Calculated properties

Sn₃Pb₂SeTe₄ [C2/m, No. 12] was studied in HSE06 (remark: doubtful), where its mean electron effective mass equals 0.13 m_e.
Au3Al2RhS6 [C2/m] was studied in MGGAC (remark: doubtful), where its hole mass (harmonic mean over directions) equals 0.703 m_e.
Within rVV10, Na3Ca3AsSb2 [P-62m] is found to have an elastic Debye temperature of 292.9 K.
Mg₂NiO₃ [Immm, No. 71] (-1.5% uniaxial strain along [100]) was studied in r²SCAN+rVV10, where its volume equals 9.0 Å³/atom.
MgB2Se4 [I4/m] was studied in r²SCAN, where its mean electron effective mass equals 0.49 m_e.
Cs₂ScInI₄Br₂ [P1̄, No. 2] was studied in r²SCAN, where its volume equals 43.6 Å³/atom.
Within HSE12s, CuAg₂C₃N₃S₃ [Cm, No. 8] is found to have a calculated smallest direct gap of 3.727 eV.
Within B3LYP, Be₃PbS₃Se [P3m1, No. 156] is found to have a calculated smallest direct gap of 1.808 eV.